DFT results

Crystal & Symmetry & Theory & Remark & Result \\
\hline
Li$_{2}$TlAlSe$_{4}$ & I$\bar{4}$ & r2SCAN+rVV10 & - & C11 49.0 GPa; C12 27.2 GPa; C13 32.6 GPa; C33 51.5 GPa; C44 23.7 GPa; C66 19.2 GPa \\
ZnTi$_{3}$N$_{2}$ & P6$_{3}$/mmc & r2SCAN & - & C11 356 GPa; C12 75.3 GPa; C13 112 GPa; C33 274 GPa; C44 113 GPa \\
Bi(SO$_{3}$)F & P2$_{1}$/m & r2SCAN & elastically unstable & C46 -7.1 GPa \\
MgCdS$_{2}$ & Pmn2$_{1}$ & r2SCAN & - & C11 103 GPa; C12 26.8 GPa; C13 30.1 GPa; C22 77.2 GPa; C23 41.3 GPa; C33 115 GPa \\
BaAu$_{2}$In$_{5}$ & C2/m & r2SCAN & - & C44 27.9 GPa; C55 19.4 GPa; C66 23.4 GPa; C15 8.0 GPa; C25 -2.8 GPa; C35 -6.9 GPa \\
Sr$_{2}$Mg$_{3}$Ir$_{2}$ & C2/m & r2SCAN & - & C46 1.8 GPa \\
C$_{20}$H$_{22}$N$_{2}$NiO$_{10}$S$_{2}$ & P$\bar{1}$ & r2SCAN+rVV10 & - & C11 21.5 GPa; C12 14.5 GPa; C13 18.9 GPa; C22 26.6 GPa; C23 23.1 GPa; C33 54.4 GPa \\
ScCl$_{3}$ & R$\bar{3}$ & r2SCAN+rVV10 & - & C11 46.3 GPa; C12 18.5 GPa; C13 4.0 GPa; C33 23.8 GPa; C44 5.5 GPa; C14 0.0 GPa \\
Mg$_{4}$AgSn & C2/c & r2SCAN & - & C46 -2.3 GPa \\
Gd$_{2}$W$_{3}$O$_{12}$ & C2/c & r2SCAN & - & C11 145 GPa; C12 33.1 GPa; C13 52.9 GPa; C22 123 GPa; C23 55.2 GPa; C33 136 GPa \\
TlZnInCl$_{4}$ & P2$_{1}$/m & r2SCAN+rVV10 & - & C44 5.4 GPa; C55 7.1 GPa; C66 1.6 GPa; C15 -4.4 GPa; C25 0.6 GPa; C35 3.4 GPa \\
Nb$_{2}$CSb$_{2}$ & R$\bar{3}$m & r2SCAN+rVV10 & elastically unstable & C11 185 GPa; C12 74.5 GPa; C13 18.2 GPa; C33 55.7 GPa; C44 -1.0 GPa; C14 -1.2 GPa \\